SevenNet-l3i5 (machine-learned potential) predicts that AlAs5Ga6P2 [Cm] (+0.5% uniaxial strain along [100]) has a strain energy per atom of 0.116 meV atom⁻¹ and a tension-positive uniaxial stress of 0.329 GPa.